DFT results

In$_2$TeSe (space group R3m, no. 160), (0001) plane strained biaxially by -4.5% by PBE+D3(BJ) => lattice constant a 3.995 angstrom, lattice parameter c 26.23 angstrom, ρ 5.993 g/cm^3, average nearest-neighbor distance ⟨d$_{NN}$⟩ 2.721 angstrom, shortest Te nearest-neighbour distance 2.794 angstrom, longest Te–neighbour distance in the first coordination sphere 2.794 angstrom
In$_2$SeS, 2D sheet by PBEsol (remark: doubtful) => CBM depth below vacuum 4.44 eV